First-principles data

| Crystal | Symmetry | Case | Method | Minimum optical phonon frequency ω<sub>min</sub> at the Γ point (imaginary modes negative) [cm^-1] |
|---|---|---|---|---|
| ReMoO6 | P4/mmm | - | PET-OMat-S (machine-learned potential) | -78.94 |
| CdPb<sub>3</sub>O<sub>4</sub> | P4mm, no. 99 | - | MACE-MPA-0+D3(BJ) (machine-learned potential) | 24.68 |
| ordered In<sub>0.5</sub>Ga<sub>0.5</sub>N | P3m1, no. 156 | P = 6 GPa | DFT-PBEsol | 101.2 |
| α-GaN | - | - | PET-OMat-S (machine-learned potential) | 146.9 |